Calculated properties

| Compound | Symmetry | Case | Functional | Remark | Result |
|---|---|---|---|---|---|
| IrSF | P3m1 | 2D form, 2 monolayers | HISS | doubtful | ionization energy 6.38 eV |
| IrZnIn₂(0001) surface | P6₃/mmc | slab thickness = 8.6 Å | r2SCAN meta-GGA | - | work function 3.82 eV |
| ScFeSi | I4/mmm | (100) surface, 5.8 Å film | HISS | - | density of states within about 0.2 eV of the Fermi level 0.268 states/eV per atom; spin polarisation near the Fermi level 12.13 %; largest spin moment on one atom 2.570 μB |
| LaRuSn | C2/m | neutral Ru vacancy, 36-atom cell | r2SCAN meta-GGA | - | mean outward shift of the defect site's first shell of neighbours -0.013 Å; largest shift of a host atom 0.111 Å |
| B₅N₃P₂ | R3m | - | DFT (PBEsol) | - | density of states within about 0.4 eV of the Fermi level 0.046 states/eV per atom |
| TaNi2AlGe2 | I4mm | - | BEEF-vdW | - | volume 14.1 Å³/atom |
| ordered ScGa₀.₅Al₀.₅O₃ | R-3 | - | DFT-LDA | - | calculated band gap 4.58 eV |
| AlTaSe₃S | C2/m | - | rev-vdW-DF2 | doubtful: the cell and its end members may not have kept one structure | energy of mixing from AlTaS4 and AlTaSe4 in the P2/m structure 0.312 meV/atom |